Simulation summary

Crystal & Symmetry & Theory & Remark & Result \\
\hline
HgSn2PbTe4 & P2/m, No. 10 & SevenNet-l3i5 (machine-learned potential) & - & G_VRH 18.44 GPa; Hill Young's modulus EH 47.69 GPa; VRH Poisson's ratio 0.293 \\
Cu2PdNi5Mn4 & I4mm, No. 107 & MACE-MPA-0 (machine-learned potential) & - & G_VRH 53.68 GPa; Hill Young's modulus EH 144.1 GPa; frequency of the highest optical mode at Γ in the computed cell 256.3 cm⁻¹; E_mix (ref. Mn2Pd3Cu and Mn2Ni3Cu, both P4/mmm) 22.98 meV per atom; VRH Poisson's ratio 0.343; longitudinal acoustic velocity (polycrystalline average) 5.235 km/s \\
Hf3ZrO8 & Pm & MACE-MPA-0 (machine-learned potential) & - & G_VRH 82.92 GPa; Hill Young's modulus EH 221.1 GPa; frequency of the highest optical mode at Γ in the computed cell 680.3 cm⁻¹; E_mix (ref. HfO2 and ZrO2, both Pnma) 0.826 meV per atom; VRH Poisson's ratio 0.333; longitudinal acoustic velocity (polycrystalline average) 5.695 km/s \\
Al3Nb5 & I4/mcm, No. 140 & PET-OMAD-S (machine-learned potential) & - & G_VRH 70.14 GPa; Hill Young's modulus EH 180.8 GPa; C11 266.0 GPa; C12 78.18 GPa; C13 84.90 GPa; C33 259.4 GPa \\
NiCo2W3Ti6 & Cmmm, No. 65 & PET-OMat-S (machine-learned potential) & - & G_VRH 56.55 GPa; Hill Young's modulus EH 152.8 GPa; frequency of the highest optical mode at Γ in the computed cell 299.2 cm⁻¹; E_mix (ref. Ti2WCo and Ti2WNi, both P4/mmm) 2.911 meV per atom; VRH Poisson's ratio 0.351; longitudinal acoustic velocity (polycrystalline average) 5.082 km/s \\
RuFeSr2O6 & Fm-3m, No. 225 & DFT (PBEsol) & doubtful & G_VRH 82.23 GPa; Hill Young's modulus EH 209.4 GPa; E_mix (ref. SrFeO3 and SrRuO3, both Pm-3m) 1.896 meV per atom; VRH Poisson's ratio 0.273; longitudinal acoustic velocity (polycrystalline average) 6.546 km/s; aggregate shear-wave velocity VS 3.656 km/s \\
In2V2O7 & C2/m & DFT (PBEsol) & - & G_VRH 46.48 GPa; Hill Young's modulus EH 125.7 GPa; maximum site-projected spin moment 0.767 Bohr magnetons; VRH Poisson's ratio 0.352; longitudinal acoustic velocity (polycrystalline average) 6.350 km/s; aggregate shear-wave velocity VS 3.038 km/s \\
CdHgZn2Te3Se & Pm & DFT (PBEsol) & - & G_VRH 17.95 GPa; Hill Young's modulus EH 47.86 GPa; frequency of the highest optical mode at Γ in the computed cell 200.8 cm⁻¹; E_mix (ref. CdHgZn2Te4 and CdHgZn2Se4, both Pm) -4.209 meV per atom; VRH Poisson's ratio 0.333; longitudinal acoustic velocity (polycrystalline average) 3.358 km/s \\
Ga3NiRh2Zr3 & P-62m, No. 189 & PET-OMat-S (machine-learned potential) & - & G_VRH 55.83 GPa; Hill Young's modulus EH 147.9 GPa; C11 210.7 GPa; C12 87.42 GPa; C13 124.3 GPa; C33 170.4 GPa \\
Ni2Y2O5 & P42/m, No. 84 & PET-MAD-S 1.6 (machine-learned potential) & - & G_VRH 69.70 GPa; Hill Young's modulus EH 183.7 GPa; C11 262.1 GPa; C12 114.0 GPa; C13 94.37 GPa; C33 396.2 GPa \\
AlGaIn2P2As2 & C2, No. 5 & hybrid DFT (HSE06) & - & G_VRH 40.54 GPa; Hill Young's modulus EH 102.3 GPa; E_mix (ref. Ga3AlP2As2 and In3AlP2As2, both Fmm2) 2.993 meV per atom; VRH Poisson's ratio 0.262; empirical-model Hv 6.121 GPa; longitudinal acoustic velocity (polycrystalline average) 5.204 km/s \\
Zn6Cu6Mg & P6/mmm, No. 191 & PET-MAD-S 1.6 (machine-learned potential) & - & G_VRH 36.39 GPa; Hill Young's modulus EH 97.86 GPa; C11 165.2 GPa; C12 87.94 GPa; C13 58.22 GPa; C33 206.2 GPa \\
HfTi3Cr2Ir2 & I4mm & MACE-MPA-0 (machine-learned potential) & - & G_VRH 63.95 GPa; Hill Young's modulus EH 171.3 GPa; frequency of the highest optical mode at Γ in the computed cell 285.2 cm⁻¹; E_mix (ref. Hf2CrIr and Ti2CrIr, both P4/mmm) 31.14 meV per atom; VRH Poisson's ratio 0.339; longitudinal acoustic velocity (polycrystalline average) 4.842 km/s \\
Pt6Al6NbTi3 & Pmm2, No. 25 & PET-OMAD-S (machine-learned potential) & - & G_VRH 75.85 GPa; Hill Young's modulus EH 196.5 GPa; frequency of the highest optical mode at Γ in the computed cell 362.3 cm⁻¹; E_mix (ref. Nb2Al3Pt3 and Ti2Al3Pt3, both Pmmn) -10.04 meV per atom; VRH Poisson's ratio 0.295; longitudinal acoustic velocity (polycrystalline average) 4.929 km/s \\
AgRu5Sc6 & Immm, No. 71 & SevenNet-0 (machine-learned potential) & - & G_VRH 32.72 GPa; Hill Young's modulus EH 91.10 GPa; VRH Poisson's ratio 0.392; longitudinal acoustic velocity (polycrystalline average) 5.085 km/s; aggregate shear-wave velocity VS 2.143 km/s; Debye temperature derived from elastic moduli 279.8 K \\
Zn6Se5Te & P31m, No. 157 & Stillinger-Weber (force field) & - & G_VRH 31.60 GPa; Hill Young's modulus EH 82.32 GPa; C11 114.0 GPa; C12 49.95 GPa; C13 44.85 GPa; C33 118.1 GPa \\
BiTa3K2Cs2O12 & Fmmm, No. 69 & MACE-MPA-0 (machine-learned potential) & - & G_VRH 91.85 GPa; Hill Young's modulus EH 218.2 GPa; frequency of the highest optical mode at Γ in the computed cell 742.0 cm⁻¹; VRH Poisson's ratio 0.188; longitudinal acoustic velocity (polycrystalline average) 5.661 km/s; aggregate shear-wave velocity VS 3.510 km/s \\
Ba2Cu2Cd2S5 & C2/m & MACE-MPA-0 (machine-learned potential) & - & G_VRH 15.76 GPa; Hill Young's modulus EH 41.43 GPa; VRH Poisson's ratio 0.314; longitudinal acoustic velocity (polycrystalline average) 3.443 km/s; aggregate shear-wave velocity VS 1.793 km/s; Debye temperature derived from elastic moduli 206.4 K \\
PbGeSe2 & Cm, No. 8 & r²SCAN+rVV10 & - & G_VRH 15.63 GPa; Hill Young's modulus EH 39.56 GPa; E_mix (ref. GeSe and PbSe, both R-3m) 44.47 meV per atom; VRH Poisson's ratio 0.266 \\
IrFe7 & I4/mmm, No. 139 & MACE-MPA-0 (machine-learned potential) & - & G_VRH 86.50 GPa; Hill Young's modulus EH 226.4 GPa; C11 335.1 GPa; C12 83.23 GPa; C13 166.9 GPa; C33 271.1 GPa \\
GaCsSe2 & C2/c, No. 15 & PET-MAD-S 1.6 (machine-learned potential) & - & G_VRH 8.59 GPa; Hill Young's modulus EH 21.46 GPa; VRH Poisson's ratio 0.249; longitudinal acoustic velocity (polycrystalline average) 2.441 km/s; aggregate shear-wave velocity VS 1.411 km/s; Debye temperature derived from elastic moduli 143.0 K \\
SnZnCs2Te3Se & Cm, No. 8 & PET-OMat-S (machine-learned potential) & - & G_VRH 6.77 GPa; Hill Young's modulus EH 17.50 GPa; frequency of the highest optical mode at Γ in the computed cell 210.1 cm⁻¹; E_mix (ref. Cs2ZnSnTe4 and Cs2ZnSnSe4, both I-42m) 5.362 meV per atom; VRH Poisson's ratio 0.292; longitudinal acoustic velocity (polycrystalline average) 2.184 km/s \\
Tl3SeF & P21/m, No. 11 & PET-MAD-S 1.6 (machine-learned potential) & - & G_VRH 4.52 GPa; Hill Young's modulus EH 12.39 GPa; VRH Poisson's ratio 0.369; longitudinal acoustic velocity (polycrystalline average) 1.634 km/s; aggregate shear-wave velocity VS 0.744 km/s; Debye temperature derived from elastic moduli 81.36 K \\
Fe4Ca4P4C3N & I4mm, No. 107 & PET-OMat-S (machine-learned potential) & - & G_VRH 61.46 GPa; Hill Young's modulus EH 155.6 GPa; frequency of the highest optical mode at Γ in the computed cell 912.4 cm⁻¹; E_mix (ref. CaFePN and CaFePC, both P4/nmm) -1.186 meV per atom; VRH Poisson's ratio 0.265; longitudinal acoustic velocity (polycrystalline average) 6.879 km/s \\
GaAgMg2Se4 & I-42m, No. 121 & PET-OMat-S (machine-learned potential) & - & G_VRH 15.54 GPa; Hill Young's modulus EH 41.95 GPa; C11 60.15 GPa; C12 39.88 GPa; C13 40.57 GPa; C33 56.35 GPa \\
ZrNiAuAl & P-3m1 & SevenNet-0 (machine-learned potential) & - & G_VRH 27.88 GPa; Hill Young's modulus EH 78.25 GPa; C11 170.7 GPa; C12 122.3 GPa; C13 111.0 GPa; C33 182.9 GPa \\
Zn2Rh2MgLi & P1, No. 1 & PET-MAD-S 1.6 (machine-learned potential) & - & G_VRH 45.21 GPa; Hill Young's modulus EH 118.9 GPa; frequency of the highest optical mode at Γ in the computed cell 418.5 cm⁻¹; E_mix (ref. MgRhZn and LiRhZn, both Amm2) 5.802 meV per atom; VRH Poisson's ratio 0.315; longitudinal acoustic velocity (polycrystalline average) 4.767 km/s \\
InAl3Ru4La2B2 & I4mm, No. 107 & PET-MAD-S 1.6 (machine-learned potential) & - & G_VRH 74.93 GPa; Hill Young's modulus EH 185.4 GPa; frequency of the highest optical mode at Γ in the computed cell 592.3 cm⁻¹; E_mix (ref. LaRu2Al2B and LaRu2In2B, both P4/mmm) -7.994 meV per atom; VRH Poisson's ratio 0.237; longitudinal acoustic velocity (polycrystalline average) 5.474 km/s \\
PbMn2O6 & P-31m & CHGNet 0.3.0 (machine-learned potential) & not the ground state & G_VRH 48.22 GPa; Hill Young's modulus EH 128.2 GPa; C11 204.4 GPa; C12 105.8 GPa; C13 90.82 GPa; C33 157.4 GPa \\
Al10Ni3CoTi2 & Amm2, No. 38 & MACE-MPA-0 (machine-learned potential) & - & G_VRH 83.30 GPa; Hill Young's modulus EH 206.5 GPa; frequency of the highest optical mode at Γ in the computed cell 395.9 cm⁻¹; E_mix (ref. TiNi2Al5 and TiCo2Al5, both I4/mmm) -1.498 meV per atom; VRH Poisson's ratio 0.239; longitudinal acoustic velocity (polycrystalline average) 7.344 km/s \\
Cd2Zn2SSe2Te & Amm2, No. 38 & PET-OMAD-S (machine-learned potential) & - & G_VRH 19.77 GPa; Hill Young's modulus EH 52.86 GPa; frequency of the highest optical mode at Γ in the computed cell 253.2 cm⁻¹; E_mix (ref. Cd4SSe2Te and Zn4SSe2Te, both Amm2) 13.17 meV per atom; VRH Poisson's ratio 0.337; longitudinal acoustic velocity (polycrystalline average) 3.845 km/s \\
HgGeS & P3m1, No. 156 & PET-OMat-S (machine-learned potential) & - & G_VRH 5.02 GPa; Hill Young's modulus EH 12.95 GPa; C11 45.45 GPa; C12 12.87 GPa; C13 2.29 GPa; C33 6.57 GPa \\